r²SCAN+rVV10//rev-vdW-DF2 run on the reaction CH3CH2I* → CH3CHI* + H* on Mo(110) precovered with 2.7 CH2CHCH2 per nm², 1.12 nm² cell (remark: the same calculation in rev-vdW-DF2 missed its lab check on clean surfaces' barriers; the barrier may be too high, as the path starts above the reactants' lowest state; any barrier to entering the layer is left out; a reactant or product has no intact minimum; further bonds break past the saddle) finished: transition-state energy referenced to the vapor-phase reactant = -0.33 eV
r2SCAN meta-GGA run on polar orthorhombic hafnium(IV) oxide in Pca21, La–Al defect pair (La_Hf–Al_Hf), in its lowest form at each charge (remark: not checked against measurements) finished: lowest principal elastic dipole moment at charge -2 and E_F = E_v (positive sign: defect expands the lattice) = 4.3 eV, middle eigenvalue of the elastic dipole tensor, charge state -2, E_F at the valence band maximum (positive for lattice expansion) = 14.8 eV, P_max(q = -2, E_F = E_VBM), largest eigenvalue of the elastic dipole tensor (positive = expansion) = 23.8 eV
HISS run on a Si vacancy near the interface of HfO2/SiO2 on Si(110), 0.8 Å into the Si from interface 1, the upper (110) face of Si against SiO2, at a site bonded to 1 O + 3 Si, Fermi level at the VBM of Si, against Si (remark: one site in one model; includes a wider rearrangement of the stack; the carrier is trapped on other atoms nearby; not checked against measurements) finished: formation energy, charge state -1 = 3.84 eV
r²SCAN + T-matrix and Boltzmann transport run on ZnSe (zinc monoselenide), As incorporated on the Zn sublattice (As_Zn), charge +1, no free-carrier scattering, 1e20 defects/cm³ (remark: this method missed its lab check on dopants that give free carriers; the defect's scattering is probably a little low) finished: average rate of phonon scattering by defects at 0.5 THz = 0.44 ns⁻¹, average rate of phonon scattering by defects at 1 THz = 16 ns⁻¹, average rate of phonon scattering by defects at 1.5 THz = 120 ns⁻¹, average rate of phonon scattering by defects at 2 THz = 52 ns⁻¹, average rate of phonon scattering by defects at 3 THz = 24 ns⁻¹
HSE06 hybrid DFT run on GaAl7N8 in Cm, Na incorporated on the Ga sublattice (Na_Ga), an ordered alloy, with the pure elements as reservoirs (remark: not checked against measurements) finished: ΔH_f (E_F = E_VBM + E_g/2) = 4.04 eV, favoured charge state with the Fermi energy at the middle of the band gap = -2 e, formation energy E_f of the defect with charge +1 for a Fermi level at the top of the valence band = 5.26 eV, formation energy E_f of the defect with charge 0 for a Fermi level at the top of the valence band = 6.11 eV, formation energy E_f of the defect with charge -1 for a Fermi level at the top of the valence band = 7.43 eV, formation energy E_f of the defect with charge -2 for a Fermi level at the top of the valence band = 9.27 eV
transition-state theory with Eckart tunneling on ωB97M-V//ωB97X-D3(BJ) run on gas-phase protolysis SiH(N(CH3)2)3 + HCl → SiHCl(N(CH3)2)2 + HN(CH3)2 (remark: this method missed its lab check on rates; overstated, as the saddle lies below the reactants) finished: common logarithm of the limiting high-pressure reaction probability per collision at 100 °C = -5.9, common logarithm of the limiting high-pressure reaction probability per collision at 200 °C = -5.7, common logarithm of the limiting high-pressure reaction probability per collision at 300 °C = -5.5, common logarithm of the limiting high-pressure reaction probability per collision at 400 °C = -5.4
HSE06 on r²SCAN geometries run on amorphous In-Zn oxide (In:Zn = 1:5), O atom (bonded to 4 Zn; 3.94 Å from the defect) at an O vacancy holding two H (charge 0; as two H on metals; the missing O was bonded to 2 In and 2 Zn; nearest metals Zn at 1.9 Å, In at 2.2 Å, In at 2.5 Å, Zn at 2.7 Å and Zn at 3.6 Å) (remark: such values missed their lab check; a learned potential made the glass) finished: ¹⁷O QCC (C_Q) = -2.50 MHz
HISS run on β-trisilicon tetranitride, H–Si defect pair (H_i–Si_N), on the N site with 3 Si neighbours at a mean 1.73 Å, net spin 0 μB at charge +2 and 1 μB at charge +1, in a metastable form at charge +1 (remark: one charge is never the lowest (negative U); the pair isn't bound at some charges) finished: configuration coordinate displacement ΔQ for the +2/+1 transition = 2.29 amu^½ Å, maximum atomic displacement between charge states +2 and +1 = 0.34 Å
HSE06 on r²SCAN geometries run on a-InGaO (In:Ga = 1:2), Ga atom (bonded to 5 O; 3.83 Å from the defect) at an O vacancy (charge 0; the missing O was bonded to 1 In and 3 Ga; nearest metals Ga at 1.6 Å, Ga at 1.7 Å, Ga at 2.3 Å, In at 2.7 Å and Ga at 3.2 Å) (remark: such values missed their lab check; a learned potential made the glass) finished: nuclear quadrupole coupling constant C_Q of ⁷¹Ga = -20.3 MHz
LC-ωPBE-D3(BJ)/SMD//B3LYP-D4 run on the aqueous oxidation of the Cd-Se bond of Cd(OH)(H2O)2-SeH (a cluster model of CdSe) by H2O2, 3 further explicit waters, etchant at 1 mol/L, multistep oxidation (remark: this method missed its lab check; the change with temperature is unreliable; the metal has fewer neighbors than in many solids, so may react far more easily than its film; the metal may hold too few waters; ωB97M-V's barriers on metals are below measured ones) finished: lg(k/s⁻¹) per bond from Eyring theory at 80 °C and c(etchant) = 1 mol/L = -9.2
r2SCAN meta-GGA run on α-tin(II) oxide, H–K defect pair (H_i–K_Sn), charge 0, C1 but nearly Cs symmetry, local vibrational mode: the highest of 3, mainly a stretch of O-H (remark: the structure may be metastable in r2SCAN; the neighbours' giving way would lower it by roughly 1%) finished: 1D anharmonic fundamental frequency along this mode = 3128 cm^-1, first overtone ν_02 (anharmonic) = 5966 cm^-1, anharmonic fundamental frequency with H replaced by D = 2333 cm^-1, ν(H)/ν(D) (anharmonic) = 1.341, relative anharmonic correction to the harmonic frequency = -7.6 %
r²SCAN+rVV10 run on cluster of 3 Mg atoms on the bare GaAs(110) surface, lowest heaped or upright form finished: minimum Mg-Mg interatomic distance in the cluster = 2.87 Å, nearest-neighbor distance to a surface Ga atom = 2.74 Å, cluster net charge from Bader analysis = 1.86 e, net spin magnetisation of the cluster by Hirshfeld partitioning = 0.0 μB, E_adh (vs. isolated cluster at its as-adsorbed geometry, positive if bound) = 3.00 eV